Crystal; Case; Functional; Remark; Result
bond-breaking step that turns adsorbed SiHI into adsorbed SiI plus hydrogen adatom on Si/Ti-terminated Ti₅Si₃(0001); -; optB88-vdW//rev-vdW-DF2; "the same calculation in rev-vdW-DF2 missed its lab check; the program warned about an electronic state"; activation energy (Ea) relative to the adsorbed reactant state 0.91 eV
the reaction (CH3)3CNH2* → (CH3)3CNH* + H* on Mo(110) precovered with 10.7 NH per nm²; 1.12 nm² cell; r2SCAN+rVV10//rev-vdW-DF2; the same calculation in rev-vdW-DF2 missed its lab check on clean surfaces' barriers; "activation energy (Ea) relative to the adsorbed reactant state 1.22 eV; ETS − E(gas-phase reactant) 0.46 eV; change in apparent activation energy relative to the clean surface, both measured from the gas phase 1.26 eV"
reaction Ru(chd)(CO)3* → Ru(cyclo[CH2CHCHCHCHCH])(CO)3* + H* on Al-terminated RuAl(100) precovered with 16.1 H per nm²; 1.61 nm² cell, chd: 1,3-cyclohexadiene; RPBE//rev-vdW-DF2; -; activation energy (Ea) relative to the adsorbed reactant state 1.10 eV
reaction Rh(acac)(cod)* → Rh(cyclo[CCH2CH2CHCHCH2CH2CH])(acac)* + H* on Rh(211) precovered with 5.6 Al per nm²; 1.78 nm² cell, acac: acetylacetonate, cod: 1,5-cyclooctadiene; RPBE//rev-vdW-DF2; it may split as it lands; activation energy (Ea) relative to the adsorbed reactant state 0.52 eV